the study of doping limits (r2SCAN, against HSE06's band edges) predicts that orthorhombic terbium bismuth oxide (Tb3BiO7) (space group #63) has a Fermi-level limit for hole doping, measured upward from the top of the valence band of 1.06 eV and an n-type doping limit below the conduction band minimum of 0.83 eV.
the study of doping limits (r2SCAN, against HSE06's band edges) gives tetragonal Ag2CuPS4 (space group #121) a Fermi-level limit for hole doping, measured upward from the top of the valence band of -0.73 eV and an n-type doping limit below the conduction band minimum of 1.04 eV.
the study of doping limits (r2SCAN, against HSE06's band edges) predicts that orthorhombic barium gold oxide (BaAu2O4) (space group #65) has a Fermi-level limit for hole doping, measured upward from the top of the valence band of 0.82 eV and an n-type doping limit below the conduction band minimum of -0.08 eV.
the study of doping limits (r2SCAN, against HSE06's band edges) gives trigonal cesium barium zinc phosphide (Cs2Ba2Zn3P4) (space group #164) a Fermi-level limit for hole doping, measured upward from the top of the valence band of 0.89 eV and an n-type doping limit below the conduction band minimum of -0.35 eV.